Calculated properties

C<sub>2</sub>H<sub>6</sub>Zn (P2<sub>1</sub>/c), at p = 1 GPa / r2SCAN+D3(BJ) / CBM effective mass: 0.99 m_0
CdHg3Zn3S7 (R3m) / Stillinger-Weber (force field) / lowest zone-center optical phonon frequency (negative if imaginary): 26.64 1/cm
ZrMn2Zn3 (P4/mmm) / PBEsol / magnetic moment per atom: 0.0 Bohr magnetons per atom
HfSe<sub>2</sub> (Pnma) / r2SCAN+D3(BJ) / Debye characteristic temperature from elastic data: 214.6 K
MoRuCoAl (Pmmm), in the unit cell of TaRuCoAl / HSE06 / density of states within about 0.2 eV of the Fermi energy: 0.257 states/eV per atom / spin polarization around the Fermi energy: 42.96 % / largest atomic spin magnetic moment: 1.846 Bohr magnetons
CaInAlSe<sub>4</sub> (I-4) / HSE06 / atomic volume: 30 Å³/atom
In<sub>2</sub>BiSb (P2<sub>1</sub>/m), (100) plane strained biaxially by +1.5%, remaining dimensions unchanged / MACE-MPA-0 (machine-learned potential) / strain energy E<sub>s</sub>: 3.081 meV per atom / average in-plane stress (tensile positive): 1.019 GPa
MgZr<sub>4</sub>N<sub>5</sub> (Immm), (001) plane strained biaxially by +1.5% / r2SCAN+SOC / density of states within about 0.2 eV of the Fermi energy: 0.248 states/eV per atom / strain energy E<sub>s</sub>: 8.380 meV per atom / average in-plane stress (tensile positive): 7.452 GPa
ordered Mg<sub>0.75</sub>Cd<sub>0.25</sub>S (P-43m) / G0W0+BSE / median of the energy distribution of optical transitions: 6.957 eV
Ag2ZnSiSSe3 (Cm), -1.2% biaxial strain in the (001) plane / r2SCAN / theoretical E<sub>g</sub> (direct): 1.363 eV
NbW<sub>5</sub>Mo<sub>6</sub> (Immm) / PET-OMat-S (machine-learned potential) / E<sub>f</sub>: 0.0 eV per atom
TaPt<sub>6</sub>Pb (Cmmm), Cmmm-ordered / PET-OMat-S (machine-learned potential) / atomic volume: 17 Å³/atom